Calculated properties

HSE03 gives neutral Xe_i in LaRu (space group P6_3/mmc, hexagonal) (32-atom cell) (remark: doubtful) a DOS within ~0.4 eV of E_F of 0.486 states/eV per atom.

DFT-PBEsol gives BaNiGe (space group Pnma, orthorhombic) a DOS within ~0.4 eV of E_F of 0.600 states/eV per atom.

DFT-HSE06 gives neutral N_i in Ru5CoAl6 (space group P4/mmm, tetragonal) (24-atom cell) a DOS within ~0.4 eV of E_F of 0.359 states/eV per atom.

DFT-HSE06 gives neutral V_Zn (10-fold site) in Sc2PdZn5 (space group P2_1/m, monoclinic) (32-atom cell) a DOS within ~0.4 eV of E_F of 0.406 states/eV per atom.

DFT-PBEsol predicts that Co substituting for Fe in D019 Fe3Ga (space group P63/mmc) (1 in 18) has a DOS within ~0.4 eV of E_F of 0.800 states/eV per atom, a spin polarization near E_F of -10.40 %, a M_tot per cell of 37.99 μB and a maximum atom-resolved spin moment of 2.258 μB.

DFT-r2SCAN predicts that B2 YIn has a DOS within ~0.4 eV of E_F of 0.534 states/eV per atom.

DFT-r2SCAN gives Sn_In (next to 4 In, 4 Mg and 4 Y) in Mg2YIn3 (space group C2/m, monoclinic) (1 in 18) a DOS within ~0.4 eV of E_F of 0.372 states/eV per atom.

r2SCAN+rVV10 gives neutral Co_Ga (8-fold site) in Co4Ga3Sn (space group R-3m, rhombohedral) (32-atom cell) a DOS within ~0.4 eV of E_F of 0.429 states/eV per atom, a spin polarization near E_F of -8.06 %, a M_tot per cell of 14.64 μB and a maximum atom-resolved spin moment of 2.240 μB.

HSE12s gives ScNi6P4 (space group P-6m2, hexagonal) a DOS within ~0.4 eV of E_F of 0.291 states/eV per atom.

BLYP gives neutral Zr_Hf in HfZr2CrN4 (space group I-4m2, tetragonal) (32-atom cell) a DOS within ~0.4 eV of E_F of 0.398 states/eV per atom, a spin polarization near E_F of 25.55 %, a M_tot per cell of 11.49 μB and a maximum atom-resolved spin moment of 2.789 μB.

DFT-PBEsol gives W3MoGe2Si6 (space group Pm, monoclinic) a DOS within ~0.4 eV of E_F of 0.157 states/eV per atom.

BLYP predicts that a neutral O vacancy in Ir2HgO6 (space group P-31m) (27-atom cell) has a DOS within ~0.4 eV of E_F of 0.738 states/eV per atom, a spin polarization near E_F of -0.76 %, a M_tot per cell of 1.647 μB and a maximum atom-resolved spin moment of 0.391 μB.

DFT-r2SCAN gives Mn_Ir in Y2Ir3Zn (space group R-3m, rhombohedral) (1 in 12) a DOS within ~0.4 eV of E_F of 0.663 states/eV per atom, a spin polarization near E_F of -6.16 %, a M_tot per cell of 3.771 μB and a maximum atom-resolved spin moment of 3.692 μB.

BEEF-vdW predicts that Ta2IrAl3 (space group P63/mmc) has a DOS within ~0.4 eV of E_F of 0.523 states/eV per atom.

DFT (LDA) predicts that S substituting for Se (next to 2 Mo and 1 Ta) in TaMoSe4 (space group Pmma) (1 in 16) has a DOS within ~0.4 eV of E_F of 0.570 states/eV per atom.

DFT (LDA) gives Pb_Ta in D022 TaAl3 (1 in 9) a DOS within ~0.4 eV of E_F of 0.306 states/eV per atom.